Simulation summary

| formula | symmetry | functional | remark | result |
|---|---|---|---|---|
| LiCdInSe3 | Cm | r2SCAN | doubtful | hole eff. mass (directional harmonic avg.) 0.463 m_e |
| AcN4PZn2 | I-42m | r²SCAN+rVV10 | - | hole eff. mass (directional harmonic avg.) 0.762 m_e |
| LiCd2GaS4 | I-42m | r²SCAN+D4 | - | hole eff. mass (directional harmonic avg.) 0.520 m_e |
| I6NiSr2 | C2/m | r2SCAN | - | hole eff. mass (directional harmonic avg.) 1.162 m_e; maximum spin magnetic moment on a single atom 1.487 μ_B |
| Bi2Br2STe | P3m1 | r²SCAN+rVV10 | - | hole eff. mass (directional harmonic avg.) 1.266 m_e |
| ordered NaSe0.5S0.5 | P63mc | r2SCAN | - | hole eff. mass (directional harmonic avg.) 0.839 m_e; highest Γ-point phonon frequency of the simulation cell 352.7 cm-1; energy relative to the composition-weighted average of NaSe and NaS in their P63/mmc forms 10.76 meV/atom |
| BrCa3Cl5 | Amm2 | PBEsol | doubtful | hole eff. mass (directional harmonic avg.) 2.182 m_e |
| Mg2SiTe4 | I-42m | PBEsol | doubtful | hole eff. mass (directional harmonic avg.) 0.581 m_e |